compound  space group  system  method  remark  energy of substitution [eV]
rock-salt TaC  Fm-3m  Ru substituting for Ta, 1 in 16  SevenNet-0 (machine-learned potential)  -  3.13
SnPt2Ca2  C2/m, no. 12  Sn-site As (As_Sn), 1 of 6 replaced  DFT-PBEsol  -  -0.14
geikielite (magnesium titanate)  -  Mg-site Bi (Bi_Mg), 1 of 8 replaced  DFT-HSE06  doubtful: it includes the strain energy of another functional's geometry  6.45
RuScK2O6  Fm-3m, no. 225  Sc-site Lu (Lu_Sc), 1 of 4 replaced  DFT-PBEsol  -  0.15
B2 VRu  Pm-3m  La substituting for V, 1 in 16  DFT-PBEsol  -  2.47
SnPb3S2Se2  Pmm2, no. 25  Se-site P (P_Se) (next to 6 Pb), 1 of 8 replaced  TM  doubtful: it includes the strain energy of another functional's geometry  1.65
kesterite-type copper zinc germanium sulfide  -  Ge-site Pt (Pt_Ge), 1 of 4 replaced  DFT-PBEsol  -  1.62
NiZr2Ge2  C2/m, no. 12  Ni-site Cu (Cu_Ni), 1 of 6 replaced  SevenNet-0 (machine-learned potential)  -  0.66
Sn2Mg2Ca2Ba  R-3m, no. 166  Mg-site Ag (Ag_Mg), 1 of 8 replaced  DFT-PBEsol  -  -0.28
Zn2Cd2SeTe3  C2, no. 5  Te-site S (S_Te) (site 1 of 2), 1 of 12 replaced  PET-OMat-S (machine-learned potential)  -  -0.26
HfPd9Zn2  P4/mmm  Ga substituting for Zn, 1 in 4  DFT-HSE06  -  -0.84
Ti2Ir2Co2ZnGa  P-4m2  Li substituting for Zn, 1 in 4  r2SCAN+rVV10  doubtful: it includes the strain energy of another functional's geometry  0.70
orthorhombic CuSrO2  -  Cu-site Mo (Mo_Cu), 1 of 8 replaced  DFT-PBEsol  doubtful  -0.39
M'-type yttrium tantalate  -  Ta-site Sb (Sb_Ta), 1 of 4 replaced  DFT-HSE06  doubtful: it includes the strain energy of another functional's geometry  5.64
Ge2SSe  P3m1, no. 156  S-site As (As_S) (site 1 of 3), 1 of 12 replaced  DFT-HSE06  doubtful: it includes the strain energy of another functional's geometry  0.61
Zn4PdPt2  I4/mmm, no. 139  Zn-site Li (Li_Zn), 1 of 16 replaced  PET-MAD-S 1.6 (machine-learned potential)  -  -0.25
PtFe3N  R-3m, no. 166  N-site C (C_N), 1 of 7 replaced  DFT-PBEsol  -  1.11
Hg2Zn2SeTe3  P-4m2  Sb substituting for Zn, 1 in 8  r2SCAN+D3(BJ)-ATM  doubtful: it includes the strain energy of another functional's geometry  2.42
NiNb3  Pm-3n, no. 223  Ni-site Co (Co_Ni), 1 of 8 replaced  PET-OMat-S (machine-learned potential)  -  0.17
Ni4CaO8  R-3m, no. 166  Ni-site Sb (Sb_Ni) (site 2 of 2), 1 of 8 replaced  DFT-HSE06  -  -2.39
Ga6SbAs5  P31m, no. 157  Ga-site Be (Be_Ga) (site 2 of 3), 1 of 18 replaced  PET-OMat-S (machine-learned potential)  -  0.38
W2Se3Te  Pmm2, no. 25  Te-site Cl (Cl_Te), 1 of 4 replaced  DFT-HSE06  doubtful: it includes the strain energy of another functional's geometry  0.53
Nb3WSi2C6  P3m1  Ta substituting for Nb (site 1 of 3), 1 in 9  DFT-HSE06  doubtful: it includes the strain energy of another functional's geometry  -0.21
Ru2CoCu4Al  R3m  Pd substituting for Ru (next to 3 Al, 1 Co, 7 Cu and 3 Ru), 1 in 8  DFT-PBEsol  -  -1.10
MoTiBa2O6  I4/mmm, no. 139  O-site Cl (Cl_O), 1 of 18 replaced  DFT-PBEsol  -  3.79
Pt2Mo  Cmcm, no. 63  Mo-site W (W_Mo), 1 of 12 replaced  DFT-r2SCAN  -  0.08
Co3Mn2Ge  P-3m1, no. 164  Ge-site Sb (Sb_Ge), 1 of 6 replaced  DFT (LDA)  doubtful: it includes the strain energy of another functional's geometry  1.04
thortveitite-type scandium disilicate  -  Sc-site Rh (Rh_Sc), 1 of 8 replaced  MS0  doubtful: it includes the strain energy of another functional's geometry  8.23
GaAg3Ca3  P-1, no. 2  Ga-site Al (Al_Ga), 1 of 4 replaced  DFT-r2SCAN  -  0.30
Ga7P5Sb2  Cm, no. 8  Ga-site In (In_Ga) (site 3 of 7), 1 of 21 replaced  DFT-PBEsol  -  0.21
chromium nitride  I4/m, no. 87  Cr-site Co (Co_Cr), 1 of 12 replaced  SevenNet-l3i5 (machine-learned potential)  doubtful: it relaxed to a cell whose proportions differ from the given one's by over 8%  1.05
Zn3AgLa4  P4/mmm, no. 123  Ag-site Mg (Mg_Ag), 1 of 4 replaced  DFT-r2SCAN  -  0.36